DFT results

Task: estimate the HISS result for a (0 0 1)-oriented surface of CdPb<sub>4</sub>S<sub>5</sub> in I4/m, no. 87 (5.9 Å thick film).
Answer: theoretical band gap 2.7 eV

Q: What does HSE06 give for KAuCl2 in P63/mmc?
A: The theoretical band gap is 4.9 eV.

Q: What does TM give for a (10-10)-oriented surface of AgBa<sub>2</sub> in P-3m1, no. 164 (8.2 Å thick film)?
A: The theoretical band gap is 0.0 eV.

Task: estimate the HSE06 result for a (100) film of BaAgCuSb2 (about 7 Å thick (on the ordered crystal's own axes)).
Answer: theoretical band gap 0.0 eV

Q: What does HSEsol+SOC give for a (1 0 0)-oriented surface of Ag<sub>5</sub>Br<sub>2</sub>F<sub>3</sub> in C2/m, no. 12 (15.4 Å thick film)?
A: The theoretical band gap is 1.0 eV.

Task: estimate the r2SCAN result for the (100) surface of Zn3SSeTe in Imm2 (6.0 Å film).
Answer: theoretical band gap 2.0 eV

Task: estimate the HSE06+D3(BJ) result for a nanosheet of monoclinic vanadium ditelluride (1 monolayer).
Answer: theoretical band gap 0.0 eV

Task: estimate the vdW-DF2 result for wurtzite-stannite Ag<sub>2</sub>GeS<sub>4</sub>Zn.
Answer: theoretical band gap 0.8 eV
Measurements on Ag2GeS4Zn (phase not stated) find a band gap of 2.5 eV (powder).

Q: What does BEEF-vdW give for BaSn<sub>2</sub>Te<sub>3</sub> in Pmc2<sub>1</sub>, no. 26?
A: The theoretical band gap is 0.6 eV.

Q: What does r²SCAN+D3(BJ)-ATM give for a (1 1 0)-oriented surface of CsCl-type CaPd (12.3 Å thick film)?
A: The theoretical band gap is 0.0 eV.

Task: estimate the HSE06 result for Al<sub>5</sub>CoRu<sub>4</sub> in P4/mmm, no. 123.
Answer: theoretical band gap 0.0 eV

Task: estimate the HSE12+SOC result for Mg2BeHg9S6Te6 in Cm (remark: doubtful: the k-mesh, or the interpolation on it, may be too coarse).
Answer: theoretical band gap 0.4 eV

Q: What does r2SCAN give for the (100) surface of Cs2MgSnTe4 in I-42m (13.6 Å film)?
A: The theoretical band gap is 1.7 eV.

Q: What does sX-LDA give for Mg6RhAg in I4/mmm?
A: The theoretical band gap is 0.0 eV.

Q: What does HSE06 give for Ba<sub>2</sub>Rh in P-3m1, no. 164?
A: The theoretical band gap is 0.0 eV.

Q: What does HSE06 give for a (10-10)-oriented surface of Au<sub>2</sub>CaIn in P6<sub>3</sub>/mmc, no. 194 (4.1 Å thick film)?
A: The theoretical band gap is 0.0 eV.

Q: What does PBEsol+D3(BJ) give for AsSnTe<sub>3</sub> in P2<sub>1</sub>/m, no. 11?
A: The theoretical band gap is 0.0 eV.

Task: estimate the r2SCAN result for BiLa<sub>2</sub>Sb<sub>3</sub>Y<sub>2</sub> in I4/mmm, no. 139.
Answer: theoretical band gap 0.0 eV

Task: estimate the r2SCAN result for Cu3VSSe3 in R3m.
Answer: theoretical band gap 1.0 eV

Q: What does PBEsol give for cubic hafnium monoboride?
A: The theoretical band gap is 0.0 eV.
When HfB (Fm-3m) is measured, the band gap is 0 eV (cubic, a metal, no gap).

Q: What does HSE06 give for a (1 0 0)-oriented surface of AgCu<sub>2</sub>Mg in I-4m2, no. 119 (5.8 Å thick film)?
A: The theoretical band gap is 0.0 eV.

Task: estimate the HISS result for a (11-20)-oriented surface of CaSi<sub>2</sub>SrZn<sub>2</sub> in P-3m1, no. 164 (8.4 Å thick film).
Answer: theoretical band gap 0.9 eV

Q: What does HSE06 give for a (11-20)-oriented surface of CNb<sub>2</sub>Sb in R-3m, no. 166 (8.2 Å thick film)?
A: The theoretical band gap is 0.0 eV.

Q: What does HSE06 give for a (1 1 0)-oriented surface of Mo<sub>4</sub>NbW<sub>5</sub> in P4/mmm, no. 123 (4.5 Å thick film)?
A: The theoretical band gap is 0.0 eV.

Q: What does HSE03 give for a (11-20)-oriented surface of Cu<sub>3</sub>NiSi<sub>2</sub>Sr<sub>2</sub> in P3m1, no. 156 (4.1 Å thick film)?
A: The theoretical band gap is 0.0 eV.

Task: estimate the HSE06 result for AsGePZn in I2<sub>1</sub>2<sub>1</sub>2<sub>1</sub>, no. 24.
Answer: theoretical band gap 1.7 eV

Task: estimate the HSE03 result for a (1 0 0)-oriented surface of Cl<sub>2</sub>H<sub>3</sub>Rb<sub>5</sub> in C2/m, no. 12 (6.2 Å thick film).
Answer: theoretical band gap 2.8 eV

Q: What does HSE06 give for the (100) surface of Cs2ZrCl4Br2 in C2/m (12.8 Å film)?
A: The theoretical band gap is 4.5 eV.

Q: What does r²SCAN+D3(BJ) give for a nanosheet of S<sub>4</sub>SnZr in C2/c, no. 15 (1 monolayer)?
A: The theoretical band gap is 1.3 eV.

Task: estimate the HSE06 result for BiGa<sub>2</sub>In<sub>6</sub> in C2/m, no. 12.
Answer: theoretical band gap 0.0 eV

Q: What does r²SCAN+rVV10+SOC give for a sheet of InSbTe3 in Pnma (3 layers)?
A: The theoretical band gap is 0.6 eV.

Q: What does r2SCAN give for a (0 1 0)-oriented surface of AuScY<sub>2</sub> in Imm2, no. 44 (5.1 Å thick film)?
A: The theoretical band gap is 0.0 eV.